At the r2SCAN+rVV10 level, the band of the bend of OH bonded to Hf and Si (one mode per cell) at the reacting site before the step O-HfCl3* + H2O2 → O-HfCl2(OOH)* + HCl (earlier: HfCl4 binds at O-H and loses Cl as HCl) on α-cristobalite SiO2(101) with 4.9 single silanols per nm² (1.6 nm² cell) (remark: not checked against measurements) shows an I<sub>IR</sub> per cell (E ⊥ surface) of 130 km/mol.